NaLiAg4Cl6 (Cmmm, no. 65) | LDA (VWN) | reciprocal of the direction-averaged inverse hole effective mass: 0.675 mₑ
Cu2SiSeTe2 (Cmc21) | BEEF-vdW | reciprocal of the direction-averaged inverse hole effective mass: 0.522 mₑ
AsNbO4 (P-1, no. 2), 2D slab, number of layers: 2 | DFT-LDA | reciprocal of the direction-averaged inverse hole effective mass: 2.105 mₑ
YScTa2Ir4SbP3 (Pm) | r²SCAN (remark: doubtful) | reciprocal of the direction-averaged inverse hole effective mass: 0.617 mₑ